First-principles data

formula  space group  method  mean imaginary dielectric constant ε₂ due to interband transitions at wavelengths of 800 to 2500 nm
BaRu2Ge2  #70  r²SCAN  24
NiPdPt2  R-3m  r²SCAN  55
Y2RhPt5  #55  r²SCAN  25
MgPd12In3  #123  r²SCAN  32
ScRuIrIn  #47  r²SCAN  17
Ti2AuGa  #123  r²SCAN  31
Ba2Cu4Sb3As  P-4m2  r²SCAN  17
Zr2Pd3Au4  #12  r²SCAN  29
Ca3NiGa3Si2  P-62m  r²SCAN  24
V3Zn  #65  r²SCAN  48
SrPdAu11  #12  r²SCAN  38
BaAc2Mn2O7  I4/mmm  r²SCAN+U  4.7